Simulation summary

* KInCr2O8 (#148), (0001) surface plane, atoms: as cut, against: CdTe: band alignment (HSE06, as a correction to r²SCAN+rVV10) E_CBM − E_CBM(CdTe) at the HSE06 level 1.10 eV, hole barrier height Φ_h from CdTe (HSE06) 1.39 eV, barrier height min(Φ_e, Φ_h) from CdTe at the HSE06 level 1.10 eV